Computed values

vdW-DF-cx gives the (110) surface plane of diamond (carbon) (18.9-Å-thick slab passivated with hydrogen) (remark: doubtful) a calculated minimum direct band gap of 3.029 eV. Experimentally, bulk C (diamond, Fd-3m) has a smallest direct gap of 7.3 eV (Γ25'v to Γ15c).